Simulation summary

We ran LDA on La2PbSnO6 (R-3) and found that its lowest Γ-point phonon frequency excluding acoustic modes (imaginary reported as negative) is 80.85 cm⁻¹.